tetragonal Ba₂HfS₂Se₂ (I4/mmm), (100)-oriented surface, 12.3 Å thick layer by r²SCAN+rVV10 → electron affinity 3.57 eV
tetragonal perovskite O₃SnTi by rVV10 → elastic constant C13 52.98 GPa, elastic constant C33 56.32 GPa, elastic constant C44 29.44 GPa, Poisson's ratio (Hill average) 0.275
cubic AgS₂ (Pa3̄), (001)-oriented surface, 9.2 Å thick layer by vdW-DF-cx → work function 5.11 eV
monoclinic GeSc₅Te₅ (C2/m), (100)-oriented surface, 12.1 Å thick layer by HISS (remark: doubtful: it includes the strain energy of another functional's geometry) → surface energy 0.99 J/m2
trigonal PtSeTe (P3̄m1), neutral Te_{Se} defect, 24-site supercell by rev-vdW-DF2 → density of states within about 0.4 eV of the Fermi level 0.375 states/eV per atom
hexagonal AgC₂Li (P6̄m2), (112̄0)-oriented surface, 9.4 Å thick layer by DFT-HSE06 → electron affinity 4.01 eV
cubic Co₂Ta (Fd3̄m), Sc_{Ta} defect, 1 out of 8 by DFT-r2SCAN (remark: doubtful) → net spin moment of the cell 22.98 μB
rhombohedral AsCuFeO₆Sb (R3) by DFT-PBEsol → net moment 0.30 μB/atom
tetragonal Al₃CoIrRh (P4mm), (110)-oriented surface, 8.3 Å thick layer by DFT-HSE06 → computed band gap 0.00 eV
ScZr3Ru4 (R-3m), (10-10) surface, 3.9 Å film by DFT-HSE06 → computed band gap 0.00 eV
monoclinic GeS₃Se₅Sn₃ (Pm), In_{Sn} defect (next to 2 S and 4 Se), 1 out of 6 by r²SCAN+D3(BJ) → lattice constant a 6.378 Å, lattice constant b 3.700 Å, lattice constant c 12.37 Å, mean distance from the doped site to its 6 nearest neighbours 2.686 Å, change in volume per atom 0.011 %
InGa2AlO6 (C2/c) by SevenNet-0 (machine-learned potential) → volume 11.4 Å³/atom
Mn3Ge2 (R-3m), (10-11) surface, 4.2 Å film by DFT-PBEsol (remark: doubtful: the cells may be in different spin or electronic states, so their differences needn't come from the stated change) → net moment 0.01 μB/atom
orthorhombic AgO₃Pd (Cmmm), S_{O} defect (3-fold site), 1 out of 18 by r²SCAN+rVV10 (remark: doubtful: it includes the strain energy of another functional's geometry) → substitution energy 1.15 eV
orthorhombic AsLi₉Sb₂ (Immm) by DFT-PBEsol (remark: doubtful) → static permittivity 21.2
Be3ZnCd2Se3Te3 (P31m), (10-10) surface, 12.2 Å film by revTPSS → ionization energy 5.47 eV
orthorhombic GeRhTa (Pnma), (010)-oriented surface, 5.7 Å thick layer by TASK → work function 4.27 eV
Zn2Cr3O8 (C2/m), (100) surface, 14.2 Å film by DFT-HSE06 (remark: doubtful: it includes the strain energy of another functional's geometry) → surface energy 0.37 J/m2
monoclinic CoFe₅Ge₆ (P2/m), Si_{Ge} defect (next to 2 Co and 4 Fe), 1 out of 12 by DFT-PBEsol → substitution energy -0.46 eV
MgAg2TeSe4 (Imma), (110) surface, 8.3 Å film by DFT-r2SCAN → work function 4.85 eV
Y3Cu2Ga9 (C2/m), Ge substituting for Ga (6-fold site), 1 in 18 by DFT-HSE06 → density of states within about 0.4 eV of the Fermi level 0.265 states/eV per atom
Ni4ZnO5 (C2/m), neutral Zn-on-Ni antisite (site 1 of 2), 30-atom cell, from the pure elements by DFT-PBEsol (remark: not the ground state) → defect formation energy -1.70 eV
rock-salt thorium nitride (Fm3̄m), (001)-oriented surface, 10.2 Å thick layer by DFT-HSE06 → computed band gap 0.00 eV
rhombohedral KO₈S₂V (R3̄) by PBEsol0 → computed gap between filled and empty levels 3.978 eV, largest spin moment on one atom 1.666 μB